Simulation summary

Q: What does B2GP-PLYP-D3(BJ)//ωB97X-D3(BJ) give for the PH₃⁺ + ZrF₄ + 2e⁻ fragmentation channel of gas-phase ZrF₄(PH₃) under electron impact (remark: not checked against measurements)?
A: The thermochemical threshold at 0 K is 10.15 eV.

Task: estimate the PBE0-D3(BJ)//ωB97X-D3(BJ) result for the Rh(PF₃)⁺ + PF₃⁻ channel in the electron-impact ion-pair dissociation of gas-phase Rh(PF₃)₂ (remark: not checked against measurements).
Answer: thermochemical threshold at 0 K 9.51 eV

Task: estimate the B2GP-PLYP-D3(BJ)//ωB97X-D3(BJ) result for the gas-phase dissociative electron attachment e⁻ + GaMe2(CF3) → GaMe(CF3)⁻ + CH3 (remark: not checked against measurements).
Answer: thermochemical threshold at 0 K 1.39 eV

Q: What does ωB97M-V//ωB97X-D3(BJ) give for the gas-phase dissociative electron attachment e⁻ + HfF4(NHMe2) → HfF4⁻ + HNMe2 (remark: not checked against measurements)?
A: The thermochemical threshold at 0 K is 0.84 eV.

Task: estimate the PBE0-D3(BJ)//ωB97X-D3(BJ) result for the gas-phase dissociative ionization e⁻ + B(NMe3) → B + NMe3⁺ + 2 e⁻ (remark: not checked against measurements).
Answer: thermochemical threshold at 0 K 8.64 eV

Task: estimate the CCSD(T)//ωB97X-D3(BJ) result for the gas-phase electron–SiF₃O collision process yielding the SiOF₂⁺ fragment ion, a neutral F atom and 2 free electrons (remark: not checked against measurements).
Answer: thermochemical threshold at 0 K 15.86 eV

Task: estimate the ωB97M-V//ωB97X-D3(BJ) result for the gas-phase dissociative electron attachment e⁻ + WF5(OiPr) → WF5⁻ + OiPr (remark: not checked against measurements).
Answer: thermochemical threshold at 0 K 1.52 eV

Q: What does r2SCAN-D4//ωB97X-D3(BJ) give for the gas-phase dissociative electron attachment e⁻ + GaMeI2 → GaMeI⁻ + I (remark: not checked against measurements)?
A: The thermochemical threshold at 0 K is 1.10 eV.

Task: estimate the B2GP-PLYP-D3(BJ)//ωB97X-D3(BJ) result for the gas-phase dissociative electron attachment e⁻ + BBrI2 → BBrI + I⁻ (remark: not checked against measurements).
Answer: thermochemical threshold at 0 K 0.44 eV

Task: estimate the r2SCAN-D4//ωB97X-D3(BJ) result for the gas-phase dissociative electron attachment e⁻ + Ga(vinyl) → Ga + C2H3⁻ (remark: not checked against measurements).
Answer: thermochemical threshold at 0 K 2.39 eV

Q: What does ωB97M-V//ωB97X-D3(BJ) give for the gas-phase dissociative electron attachment e⁻ + i-C4H10 → iBu⁻ + H (parent molecule: isobutane) (remark: not checked against measurements)?
A: The thermochemical threshold at 0 K is 4.24 eV.

Task: estimate the r2SCAN-D4//ωB97X-D3(BJ) result for the gas-phase dissociative electron attachment e⁻ + SiMe3(NHSiMe3) → SiMe2(NHSiMe3)⁻ + CH3 (remark: not checked against measurements).
Answer: thermochemical threshold at 0 K 2.76 eV

Task: estimate the ωB97M-V//ωB97X-D3(BJ) result for the gas-phase dissociative ionization e⁻ + iPrOH → OiPr⁺ (rearranged) + H + 2 e⁻ (parent molecule: isopropanol).
Answer: thermochemical threshold at 0 K 9.98 eV

Task: estimate the r2SCAN-D4//ωB97X-D3(BJ) result for the gas-phase ion-pair formation e⁻ + SiHEt → SiH⁻ + C2H5⁺ + e⁻ (remark: not checked against measurements).
Answer: thermochemical threshold at 0 K 9.56 eV

Q: What does PBE0-D3(BJ)//ωB97X-D3(BJ) give for the gas-phase dissociative ionization e⁻ + ZrCl3Br → ZrCl3 + Br⁺ + 2 e⁻ (remark: not checked against measurements)?
A: The thermochemical threshold at 0 K is 15.96 eV.

Task: estimate the CCSD(T)//ωB97X-D3(BJ) result for the reaction AsH₂(NH₂)(g) + e⁻ → AsH₂⁺(g) + NH₂(g) + 2e⁻ (remark: not checked against measurements).
Answer: thermochemical threshold at 0 K 12.03 eV

Q: What does CCSD(T)//ωB97X-D3(BJ) give for dissociative electron attachment to gas-phase ZrFCl yielding ZrF⁻ + Cl (remark: not checked against measurements)?
A: The thermochemical threshold at 0 K is 4.22 eV.

Q: What does PBE0-D3(BJ)//ωB97X-D3(BJ) give for the reaction NbF₅(AsH₃)(g) + e⁻ → NbF₅⁺(g) + AsH₃(g) + 2e⁻ (remark: not checked against measurements)?
A: The thermochemical threshold at 0 K is 13.51 eV.

Task: estimate the CCSD(T)//ωB97X-D3(BJ) result for the gas-phase ion-pair formation e⁻ + BF3(OMe2) → BF3⁻ + Me2O⁺ + e⁻ (remark: not checked against measurements).
Answer: thermochemical threshold at 0 K 11.17 eV

Q: What does PBE0-D3(BJ)//ωB97X-D3(BJ) give for the gas-phase dissociative electron attachment e⁻ + CoCp(CO)(N2) → Co(CO)(N2)⁻ + Cp (remark: not checked against measurements; the double hybrid and the other functionals disagree; a ground state's spin is unsure)?
A: The thermochemical threshold at 0 K is 2.24 eV.

Q: What does PBE0-D3(BJ)//ωB97X-D3(BJ) give for the gas-phase dissociative electron attachment e⁻ + iPrOH → (CH3)2COH⁻ + H (parent molecule: isopropanol) (remark: not checked against measurements)?
A: The thermochemical threshold at 0 K is 3.97 eV.

Q: What does B2GP-PLYP-D3(BJ)//ωB97X-D3(BJ) give for the dissociative attachment process e + GaHBr → Br⁻ + GaH in the gas phase (remark: not checked against measurements)?
A: The thermochemical threshold at 0 K is -0.84 eV.

Task: estimate the B2GP-PLYP-D3(BJ)//ωB97X-D3(BJ) result for the SH⁺ + B(SH) + 2e⁻ fragmentation channel of gas-phase B(SH)₂ under electron impact (remark: not checked against measurements).
Answer: thermochemical threshold at 0 K 13.80 eV

Task: estimate the ωB97M-V//ωB97X-D3(BJ) result for the gas-phase dissociative ionization e⁻ + nBuNH2 → CH3CH2CH2CH2NH + H⁺ + 2 e⁻ (parent molecule: butylamine).
Answer: thermochemical threshold at 0 K 17.63 eV